First-principles data

ordered Ta1.5Nb0.5W [P4/mmm] by PET-OMat-S (machine-learned potential) → formation energy per atom -0.06 eV atom⁻¹
MnAu4 [I4/m], lattice fixed to that of TiAu4 by WC → total magnetic moment per atom 0.83 μ_B/atom; vs experiment: unstrained MnAu4 (I4/m): saturation moment per atom 0.83 μB (macroscopic magnetization)
Ba2Al4Si3Sn [P-4m2] by r2SCAN → ρ 4.165 g/cc, average nearest-neighbor distance ⟨dNN⟩ 2.810 Å, length of lattice vector a 4.818 Å, c-axis length 10.06 Å, average Sn-site bond length (4 nearest neighbors) 2.731 Å
aluminum phosphide [P4_2/mnm], lattice fixed to that of AlAs by evGW@r2SCAN → calculated Eg (direct) 3.043 eV; vs experiment: unstrained AlP (F-43m): smallest direct gap 3.6 eV (298 K, at zone centre)
ScSn2 [Cmcm] by r2SCAN+D3(BJ) → calculated bandgap 0.00 eV
AlB4N4P [R3m], +1.2% shear strain between [11-20] and [1-100] by rev-vdW-DF2 → density of states within about 0.2 eV of the Fermi energy 0.024 states/eV per atom
NaBC [P6_3/mmc], (0001)-plane biaxial strain: -1.5% by r2SCAN → calculated Eg (direct) 1.106 eV
CdAl2Te4 [P-42m] by PBEsol → formation energy per atom -0.39 eV atom⁻¹